Computed values

| crystal | space group | system | theory | result |
|---|---|---|---|---|
| Bi3GaSe6 | #11 | - | r²SCAN+rVV10 | formation energy -0.4 eV/atom |
| Sr2Ni2O5 | #55 | - | r²SCAN+U | largest atomic moment 1.18 μB; magnetisation 0.21 T; size of the spin polarisation at Fermi level 99 %; lead of parallel spins over the best other order 40 meV per magnetic atom |
| Sc2ZrO5 | #2 | no spin | r²SCAN | volume 12 Å³/atom |
| BaMn2O6 | #123 | - | r²SCAN | density 5.21 g/cm³; energy above competing phases 440 meV/atom; cohesive energy 4.52 eV/atom; states at Fermi level 0.71 per eV per atom |
| CaAgCuCl4 | #12 | - | r²SCAN | formation energy -1.5 eV/atom |
| BiTi2O5 | #55 | - | r²SCAN+U+rVV10 | density 6.43 g/cm³; energy above competing phases 100 meV/atom |
| Fe7Co3Al10 | #10 | - | PBEsol | density 6.09 g/cm³; energy above competing phases 1 meV/atom; states at Fermi level 0.84 per eV per atom |
| Ti2Zn3Sn | #194 | - | r²SCAN | volume 16 Å³/atom |
| GdFe3Si2 | #191 | - | r²SCAN | volume 15 Å³/atom |
| Y2Cr2S5 | #2 | - | r²SCAN+rVV10 | density 4.09 g/cm³; energy above competing phases 38 meV/atom; cohesive energy 5.22 eV/atom |
| TiSi2N4 | #62 | - | r²SCAN+rVV10 | density 3.38 g/cm³; energy above competing phases 103 meV/atom; cohesive energy 6.20 eV/atom |
| BaLaTaO5 | #19 | no spin | r²SCAN | formation energy -3.4 eV/atom |
| SrAlSbO4 | P-1 | - | r²SCAN | formation energy -2.6 eV/atom |
| ScGa5As | #7 | - | r²SCAN | volume 20 Å³/atom |
| CoIn2Te4 | #156 | - | r²SCAN+rVV10 | density 6.01 g/cm³; cohesive energy 3.14 eV/atom |
| La2Th3 | #139 | - | r²SCAN+rVV10 | formation energy 0.0 eV/atom |
| NiFeHTeO6 | #4 | - | r²SCAN+U | volume 10 Å³/atom |
| Be4SiN4 | #186 | - | r²SCAN | bulk modulus 224 GPa |
| MgTe (magnesium telluride) | #216 | - | an optimally tuned hybrid (PBE-based) | tuned share of exact exchange at short range 42.0 %; spread of the Wannier function that it's tuned on 2.84 Å² |
| BaNiN | #62 | - | r²SCAN | shear modulus 27 GPa; Young's modulus 70 GPa |
| Hf4PtAu2Si | Amm2 | - | r²SCAN | volume 19 Å³/atom |
| Th5FePd14(001) | #12 | - | r²SCAN | work function 4.0 eV |
| K2NaLiNb4O8 | #156 | - | r²SCAN+rVV10 | magnetic moment 0.0 μB/atom |
| Sr7Al2Ti4V2As2O17 | #139 | - | r²SCAN | shear modulus 96 GPa; Young's modulus 233 GPa |